TiNbC2 in R-3m, (10-14) surface by BEEF-vdW, on RPBE's structures → adsorption energy ΔE_H calculated with the BEEF-vdW functional 0.09 eV, OH adsorption energy (BEEF-vdW) -0.15 eV, BEEF-vdW adsorption energy difference E_ads(H) − E_ads(OH) 0.24 eV